Simulation summary

r2SCAN+rVV10 on r2SCAN geometries predicts that (111) cleavage through a layer of substitutional Cd on Al sites in Al (space group Fm-3m) (3.63 Cd atoms/nm² (1 per 4 primitive surface cells), charge-neutral supercell, cleaved between atomic layers 2.30 Å apart) (remark: the same calculation in r2SCAN missed its lab check) has a change in the relaxed work of separation per Cd atom (its segregation energy from the crystal to the new surface, negative if it embrittles) of -0.63 eV and a relative change in the relaxed work of separation (from the pure crystal's) of -16.7 %.